Simulation summary

hexagonal TaS$_2$(0001) on top of cubic VH$_2$(111) by r²SCAN+rVV10 → work of separation 0.953 J/m², shortest distance across 2.25 Å, contact potential 1.61 eV
tetragonal LaOCl(001) on top of cubic BaSnO$_3$(100), coincidence cell 2 by r²SCAN+rVV10 → work of separation 0.349 J/m², shortest distance across 2.91 Å, interface dipole -0.340 eV
rutile IrO$_2$(100) on top of hexagonal Hf$_5$Al$_3$N(10$\bar{1}$0) by r²SCAN+rVV10 → work of separation 6.36 J/m², shortest distance across 1.77 Å, contact potential 1.59 eV
cubic Rb$_2$Te(111) on top of orthorhombic AlInN$_2$(100) [wurtzite (11-20)] by r²SCAN+rVV10 → work of separation 0.437 J/m², shortest distance across 2.86 Å, interface dipole -2.40 eV